Simulation summary

[PBEsol] interstitial F in a TiN(001)/m-HfO2(010)/TiN(001) stack, 2.0 Å from the electrode's outer plane at interface 1, 9.4×10¹³ per cm² (remark: one site in one model; the defect moves or rebonds away from this site; includes another atom's leaving its site; includes a wider rearrangement of the stack; not checked against measurements): defect formation energy for electrons exchanged with the electrode Fermi level, with respect to F2 molecules = -4.95 eV
[LAK] V_O defect in a stack of m-ZrO2(010) sandwiched between TiN(001) electrodes, with added O at an areal density of 5.5 nm⁻², 7.1 Å from the electrode's outer plane at interface 2, in the monoclinic ZrO2, at a site bonded to 4 Zr, 9.2×10¹³ per cm² (remark: one site in one model; not checked against measurements): defect formation energy for electrons exchanged with the electrode Fermi level, with respect to O2 molecules = 6.32 eV, E(O in the electrode on an inner N site, that N displaced towards or into the interface) − E(O at this site) = 5.63 eV, E_scav(O), this site → pre-existing V_N in the electrode (negative = exothermic) = 1.60 eV, segregation energy of this site's O to the nearer interface (negative = segregation favored) = 4.37 eV